formula; system; functional; remark; result
non-crystalline Ga-Zn oxide of metal composition Ga:Zn = 2:1; "Ga atom (neighbours O at 1.90, 1.90, 1.90 and 1.99 Å; nearest metal Zn at 2.85 Å; 1.7 Å from the defect) with the most spin in its sphere at an O vacancy (charge +1; the missing O was bonded to 2 Ga and 1 Zn; nearest metals Zn at 1.6 Å, Ga at 1.7 Å, Ga at 3.1 Å, Ga at 3.3 Å and Ga at 3.3 Å)"; LAK on r²SCAN geometries; "a learned potential made the glass; this form is never the stable one in HSE06"; "s-like net spin within the atom's PAW radius 0.067 electrons; l = 1 projected spin population in the atom's PAW augmentation sphere 0.069 electrons; d contribution to the atomic spin moment inside the PAW sphere 0.015 electrons"
the aqueous cleavage of the Si-O bond of Si(CH3)(OH)2-OH (a cluster model of a low-k organosilicate) by HF with H3O⁺; 3 further explicit waters, etchant at 1 mol/L, its parts already together, associative path; r²SCAN-D4/SMD//B3LYP-D4; "this method missed its lab check; in ωB97M-V/SMD it lies below a neighboring minimum, so is no barrier from that side"; Gibbs free energy change ΔG on going from the separated reactants to the second TS (Si–O scission) at 25 °C 24.6 kJ mol⁻¹
the aqueous reaction HOOCCOOH + Sn(OH)2(CH3)(OSn(OH)2(CH3)) → Sn(OH)3(CH3) + Sn(OH)2(CH3)(OC(O)(C(O)(OH))); undissociated molecules at 1 mol/L in pure water, no explicit solvent; ωB97M-V/SMD//B3LYP-D4; checked against only a few measurements; "ΔG_rxn at 25 °C -24.3 kJ mol⁻¹; ΔE_rxn (electronic) -5.2 kJ mol⁻¹"
cubic diamond (C); palladium at a substitutional site; r²SCAN; this charge state isn't settled; "r_min(Pd–C), charge state q = 0 1.82 Å; off-center distance of the Pd dopant, charge state 0 0.23 Å; r_min(Pd–C), charge state q = -1 1.87 Å; off-center distance of the Pd dopant, charge state -1 0.00 Å"